{"compound": "SiClI3 adspecies on the Si termination of Mo5Si3(110)", "method": "r2SCAN+rVV10//rev-vdW-DF2", "remark": "the same calculation in rev-vdW-DF2 missed its lab check on binding energies; some starts fell apart, so it may be short-lived", "Gibbs adsorption energy within the harmonic approximation at 200 °C and 10 Pa [eV]": -1.05, "Gibbs adsorption energy within the harmonic approximation at 300 °C and 10 Pa [eV]": -0.78, "Gibbs adsorption energy within the harmonic approximation at 400 °C and 10 Pa [eV]": -0.50}
{"compound": "H interstitial defect in the vicinity of the nitrided SiO2/4H-SiC{0001} polar-face interface", "system": "1.0 Å into the 4H-SiC from interface 1, the Si face, (0001), of 4H-SiC against nitrided SiO2, bonded to 1 C + 1 Si at charge +1, bonded to 2 Si at charge -1", "method": "HISS", "remark": "one site in one model; its depth differs with its charge; the same calculation in HSE06 missed its lab check", "U_eff = E(q+1) + E(q−1) − 2E(q) at q = 0 [eV]": -0.38}
{"compound": "Zn-site-doped ZnO (P63mc, [Mo]/([Mo]+[Zn]) = 2.78%, N_Mo = 1.2×10²¹ cm⁻³)", "system": "neutral dopants in a periodic supercell, lattice constants fixed at the undoped r2SCAN values, 3m site symmetry, without SOC", "method": "LAK on r2SCAN geometries", "remark": "not checked against measurements", "theoretical mean energy of the majority-spin Mo d level in the gap (above the valence band edge) [eV]": 0.82, "theoretical bottom of the majority-spin Mo d level in the gap (above the valence band edge) [eV]": 0.8, "theoretical top of the majority-spin Mo d level in the gap (above the valence band edge) [eV]": 0.850, "filling of the majority-spin Mo d level in the gap [%]": 100, "share on Mo of the majority-spin Mo d level in the gap [%]": 68}
{"compound": "amorphous 1:1:4 indium-gallium-zinc oxide", "system": "In atom (bonded to 5 O; 3.66 Å from the defect) at an O vacancy holding one H (charge -1; as H on metal; the missing O was bonded to 4 Zn; nearest metals Zn at 1.1 Å, Zn at 1.6 Å, Zn at 2.2 Å, Zn at 3.2 Å and Zn at 3.3 Å)", "method": "LAK on r2SCAN geometries", "remark": "such values missed their lab check, which had only other elements; a learned potential made the glass; metals trap two of the electrons, and in HSE06 such forms are almost never as stable as charge +1; includes a lasting rearrangement of the glass", "¹¹⁵In quadrupolar coupling constant C_Q [MHz]": -239}
{"compound": "the reaction Rh(CH2CHCH2)(CO)2* → Rh(CH2CHCH2)(CO)* + CO* on Rh(111)", "method": "harmonic transition-state theory on RPBE//rev-vdW-DF2", "log10 of the forward rate constant in s⁻¹ at 200 °C": 11.1, "log10 of the forward rate constant in s⁻¹ at 300 °C": 11.5, "log10 of the forward rate constant in s⁻¹ at 400 °C": 11.7, "common logarithm of the rate constant of the back reaction in s⁻¹ per site, at 300 °C and unit coverages": 9.7, "log10 of the reaction probability per gas-surface collision at 300 °C": 0.0}
{"compound": "gaseous NbF2Cl3", "system": "name: trichlorodifluoroniobium", "method": "binary-encounter-Bethe (BEB) theory on Hartree-Fock orbitals with an ωB97M-V threshold", "remark": "not checked against measurements; Hartree-Fock's electronic state may differ from DFT's", "total electron-impact ionization cross section at 200 eV [Å²]": 11.0, "total electron-impact ionization cross section at 500 eV [Å²]": 6.73, "total electron-impact ionization cross section at 1000 eV [Å²]": 4.15}
{"compound": "the aqueous equilibrium [In(NO3)(H2O)5]²⁺ ⇌ [In(NO3)(OH)(H2O)4]⁺ + H⁺", "system": "ligand, in any protonation state: nitrate", "method": "r2SCAN-D4/SMD//B3LYP-D4 with no outer waters and a literature proton hydration energy", "remark": "the same calculation in ωB97M-V/SMD missed its lab check; the method's mean absolute error on like measurements is 4.0 log units", "pKa value at 25 °C": -0.1}
{"compound": "amorphous gallium zinc oxide with an atomic Ga:Zn ratio of 1:2", "system": "O atom (bonded to 2 Ga and 1 Zn; 3.35 Å from the defect) at interstitial H (charge +1; as a hydroxyl; nearest metals Ga at 2.4 Å, Zn at 2.5 Å, Zn at 2.6 Å, Ga at 2.8 Å and Zn at 3.1 Å)", "method": "LAK on r2SCAN geometries", "remark": "such values missed their lab check; a learned potential made the glass", "¹⁷O quadrupole coupling constant (C_Q) [MHz]": 3.54}
{"compound": "reaction CHCHCCHO* + O* → CHCHCCO* + OH* on the Ru(10-15) surface", "method": "harmonic transition-state theory on RPBE//rev-vdW-DF2", "log10 k_fwd (s⁻¹ per site, unit coverages) at 200 °C": -5.5, "log10 k_fwd (s⁻¹ per site, unit coverages) at 300 °C": -2.2, "log10 k_fwd (s⁻¹ per site, unit coverages) at 400 °C": 0.1, "common logarithm of the rate constant of the back reaction in s⁻¹ per site, at 300 °C and unit coverages": -0.9}
{"compound": "hydrogenated amorphous silicon carbonitride (SiCN:H) with 21% H (modelled as Si46N32C26H28)", "system": "reaction Si-C + H2O → Si-OH + H-C of one molecule with one Si-C bond, mean over 3 typical bonds", "method": "PBE0-D3(BJ) on r2SCAN+rVV10 geometries", "remark": "barely checked against measurements; the glass is a bond-switching model; this glass's gap and easiest reactions may be those of defects; probably about 0.2 eV too low, to judge by coupled cluster on molecules; many such bonds gave no path", "energy of the transition state with respect to the separated reactants (free molecule and glass) [eV]": 1.57}
{"compound": "pristine m-HfO2(001)", "system": "ordered monolayer of the amine C4H11N (R-NH2 → RNH2*, R = butyl), 3.79 molecules/nm², 1 per cell", "method": "BEEF-vdW on rev-vdW-DF2 geometries", "remark": "this kind of calculation missed its lab check; such changes were mostly too negative", "change in work function after coating, taken as the vacuum-level step with band bending neglected [eV]": -2.50}
{"compound": "amorphous InGaZnO4 (cooled at 270 K/ps)", "system": "Ga atom (bonded to 4 O at 1.82 to 1.89 Å) (the 2nd highest in coupling of 3 such), defect-free, quenched sample 6", "method": "r2SCAN", "remark": "such values missed their lab check; a learned potential made the glass", "⁷¹Ga quadrupole coupling C_Q (eQV_zz/h) [MHz]": 18.6, "quadrupolar asymmetry parameter η_Q": 0.60}
{"compound": "gas-phase reaction RuO4 → RuO2 + O2", "method": "rev-vdW-DF2//PBE0-D3(BJ)", "remark": "not checked against measurements", "enthalpy change for the reaction at 298 K [kJ/mol]": 419.9}
{"compound": "amorphous 3:1:2 indium-gallium-zinc oxide", "system": "Ga atom (bonded to 5 O; 3.14 Å from the defect) at an O vacancy (charge 0; the missing O was bonded to 2 In and 1 Ga; nearest metals In at 1.7 Å, In at 2.3 Å, Ga at 2.4 Å, Ga at 3.1 Å and Zn at 3.5 Å)", "method": "r2SCAN", "remark": "not checked against measurements; a learned potential made the glass; it may ionize in a larger cell; with the core hole its sign may differ", "initial-state Ga 1s binding energy relative to the average for gallium in the defect-free film [eV]": 0.41, "initial-state Ga 1s core-level binding energy shift relative to the same atom in the defect-free structure [eV]": 0.10}
{"compound": "an isolated pair of neutral Be and V atoms", "system": "lowest electronic state found, relative to the separate atoms", "method": "scalar-relativistic MP2", "remark": "not checked against measurements", "energy relative to the separated atoms at R = 0.07 Å [eV]": 11605.4, "energy relative to the separated atoms at R = 0.1 Å [eV]": 6848.9, "energy relative to the separated atoms at R = 0.125 Å [eV]": 4820.2, "energy relative to the separated atoms at R = 0.15 Å [eV]": 3567.8, "energy relative to the separated atoms at R = 0.2 Å [eV]": 2127.0, "energy relative to the separated atoms at R = 0.25 Å [eV]": 1345.0}
{"compound": "asymmetric Σ75 boundary between bcc Mo grains with (3 -4 0) and (2 -11 10) boundary planes, misorientation 52.2°, with an interstitial O atom", "system": "site at rank 119 of 142 in descending stability according to a machine-learned interatomic potential, solute atoms per area 0.67 nm⁻²", "method": "r2SCAN + Landauer transport", "remark": "this method missed its lab check on pure metals' clean boundaries", "segregation-induced change in GB specific resistance [fΩ m²]": 0.029, "RA [fΩ m²]": 0.974, "average probability that an electron coming from the (3 -4 0) grain is reflected [%]": 53.8, "average probability that an electron coming from the (2 -11 10) grain is reflected [%]": 53.1, "areal Landauer conductance [×10¹⁵ S/m²]": 0.5485}